Simulation summary

Substitutional N on the O site next to substitutional Al on the Y site (NO–AlY) in C-type yttrium oxide (-1 charge state, on the yttrium site with 6 oxygen neighbors between 2.25 and 2.33 Å) was studied in DFT-r2SCAN (remark: such values missed their lab check, which had only other elements), where its Y 3d XPS binding energy shift from the pristine host (initial-state approximation, one atom 2.8 Å away from the defect center) equals -0.51 eV, its Y 3d XPS binding energy shift from the pristine host (initial-state approximation, one atom 2.9 Å away from the defect center) equals -0.60 eV, its Y 3d XPS binding energy shift from the pristine host (initial-state approximation, one atom 3.0 Å away from the defect center) equals -0.35 eV, its Y 3d XPS binding energy shift from the pristine host (initial-state approximation, one atom 3.6 Å away from the defect center) equals -0.39 eV, its Y 3d XPS binding energy shift from the pristine host (initial-state approximation, one atom 3.8 Å away from the defect center) equals -0.37 eV and its Y 3d XPS binding energy shift from the pristine host (initial-state approximation, one atom 3.9 Å away from the defect center) equals -0.14 eV. Within DFT-r2SCAN, H at an interstitial site next to H at an interstitial site (H$_\text{i}$–H$_\text{i}$) in cubic zinc sulfide (charge 0, atom: Zn with 4 S at 2.32 to 2.34 Å, 4.4 Å from the defect) is found to have a ground-state q$_{Bader}$(Zn) of 0.94 e and a Δq$_{Bader}$(Zn) relative to the pristine bulk of 0.00 e. The ligand transfer F* + TiCl4 → Cl* + TiFCl3, which hands Cl to a top Zr atom (originally bonded to 6 F; already with 2 Cl in place of as many F) on (100)-oriented β-ZrF$_4$ surface (1.54 nm^2 surface supercell) was studied in transition-state theory on rev-vdW-DF2//r2SCAN+rVV10 (remark: r2SCAN+rVV10 missed its lab check on barriers; a higher saddle may lie on the way; other bonds change too; the barrier may be largely the molecule's release from another site; the products lie above the transition state; the saddle may be that of another motion), where its base-10 logarithm of the forward rate per unoccupied site in s⁻¹, from the gas at 1 Torr, 150 °C equals 0.1, its base-10 logarithm of the forward rate per unoccupied site in s⁻¹, from the gas at 1 Torr, 250 °C equals 0.1, its base-10 logarithm of the forward rate per unoccupied site in s⁻¹, from the gas at 1 Torr, 350 °C equals 0.0, its log10 k (k in s⁻¹) at 150 °C, starting from the adsorbed state equals 7.6, its log10 k (k in s⁻¹) at 250 °C, starting from the adsorbed state equals 8.5 and its log10 k (k in s⁻¹) at 350 °C, starting from the adsorbed state equals 9.1. A free-standing 1.58 nm diameter [110] nanowire of TiN (Fm-3m) (62 atoms per repeat, as Ti31N31) was studied in RPBE on rescaled r2SCAN geometries (remark: this method missed its lab check on elements' work functions), where its work function Φ equals 3.92 eV.